First-principles data

Sc4Pd2In5 [P2/m], (20-1) surface
functional: DFT (r2SCAN)
surface energy: 1.21 J/m²

Zr₃SnO₈ (110) [No. 215]
functional: DFT (r2SCAN)
surface energy: 1.94 J/m²

YNiZn [P-62m], (11-21) surface, no spin
functional: DFT (r2SCAN)
surface energy: 1.26 J/m²

Bi₄Ta₂O₁₁ (001) [No. 2]
functional: DFT (r2SCAN)
surface energy: 0.53 J/m²

C15 LaMg₂ (100)
functional: DFT (r2SCAN)
surface energy: 0.91 J/m²

Ba₃Ge₂N₂ (30-1) [No. 11]
functional: DFT (r2SCAN)
surface energy: 0.58 J/m²

SrWN₃ (001) [No. 1]
functional: r²SCAN+rVV10
remark: may be polar
surface energy: 1.36 J/m²

Cu₂B₂SeS₃ (101) [No. 5]
functional: DFT (r2SCAN)
surface energy: 0.42 J/m²

Rb3Ta(O2)4 [I-42m], (110) surface
functional: DFT (r2SCAN)
remark: may be polar
surface energy: 0.52 J/m²

Ca₂GeO₄ (11-21) [No. 164]
functional: DFT (r2SCAN)
surface energy: 1.14 J/m²

Sr₂Ag₃In (001) [No. 8]
functional: DFT (r2SCAN)
surface energy: 0.58 J/m²

TaZnAl (010) [No. 38]
functional: DFT (r2SCAN)
surface energy: 2.10 J/m²

MgZr₅In₃ (10-10) [No. 193]
functional: DFT (r2SCAN)
surface energy: 1.42 J/m²

MnNi₆Ge (201) [No. 123]
functional: DFT (r2SCAN)
surface energy: 1.91 J/m²

LiTl₃Mo₂O₈ (0001) [No. 186]
functional: DFT (r2SCAN)
surface energy: 0.26 J/m²

AgCd₂AlTe₄ (110) [No. 121]
functional: DFT (r2SCAN)
surface energy: 0.30 J/m²

SrGa₂O₄ (10-1) [No. 14]
functional: DFT (r2SCAN)
surface energy: 1.19 J/m²

V₁₃Re₂ (131) [No. 2]
functional: DFT (r2SCAN)
surface energy: 2.76 J/m²

ScHf3Zr2 [P-62m], (10-12) surface
functional: DFT (r2SCAN)
surface energy: 2.02 J/m²

FeSi-type RuGe (221)
functional: r²SCAN+rVV10
remark: may be polar
surface energy: 2.23 J/m²

Y₅CSe₄ (001) [No. 87]
functional: r²SCAN+rVV10
surface energy: 0.75 J/m²

CsCl-type InTe (100)
functional: r²SCAN+rVV10
remark: perhaps lowered by a distortion
surface energy: 0.20 J/m²

TbMn₂Ge₂ (103) [No. 139]
functional: DFT (r2SCAN)
surface energy: 1.04 J/m²

AgMg₂InS₄ (100) [No. 8]
functional: r²SCAN+rVV10
remark: may be polar
surface energy: 0.68 J/m²

Y₂SiS (001) [No. 141]
functional: DFT (r2SCAN)
surface energy: 0.79 J/m²

AuPb₂Sn (001) [No. 121]
functional: r²SCAN+rVV10
surface energy: 0.56 J/m²

Nb₂Co (001) [No. 140], nonmagnetic calculation
functional: DFT (r2SCAN)
surface energy: 2.74 J/m²

GaAlN2 [Pmc21], (120) surface
functional: DFT (r2SCAN)
surface energy: 2.17 J/m²

Sc2Ge2O7 [P-1], (001) surface
functional: DFT (r2SCAN)
surface energy: 0.73 J/m²

inverse spinel NiFe₂O₄ (001) [No. 74]
functional: r²SCAN+U
remark: may be polar
surface energy: 1.55 J/m²

HgCdSeS (11-20) [No. 160]
functional: DFT (r2SCAN)
surface energy: 0.29 J/m²

In₄Se₃S (01-15) [No. 160]
functional: r²SCAN+rVV10
surface energy: 0.49 J/m²